DFT results

DFT-LDA predicts that the neutral vacancy in Al (27-site supercell) (remark: doubtful) has a DOS within ~0.4 eV of EF of 0.369 states/eV per atom. DFT (PBEsol) predicts that cubic In4CN3 (space group Pm-3m) has a DOS within ~0.4 eV of EF of 0.312 states/eV per atom. DFT (PBEsol) predicts that trigonal ordered LiFeSTe0.75Se0.25 (space group P3m1) has a DOS within ~0.4 eV of EF of 0.633 states/eV per atom. r2SCAN meta-GGA predicts that hexagonal Ni6Cu2AgIn3 (space group P-6m2) has a DOS within ~0.4 eV of EF of 0.697 states/eV per atom and a mixing energy relative to Ni2AgIn and Ni2CuIn in the P-6m2 structure of 6.847 meV atom⁻¹.